First-principles data

1. Cd3ZnSTeSe2 (Amm2): Stillinger-Weber (force field) bulk modulus B 58 GPa
2. Ti2PtSi2 (P4/mbm): DFT (r2SCAN) bulk modulus B 181 GPa
3. Cu3Au-type ZnPt$_{3}$: PET-OMat-S (machine-learned potential) bulk modulus B 193 GPa
4. Mg4Y3Cu2 (C2/m): PET-OMAD-S (machine-learned potential) bulk modulus B 45 GPa